Task: estimate the r²SCAN result for CuMg17(CN2)18 [C2/m].
Answer: ΔEf -0.69 eV/atom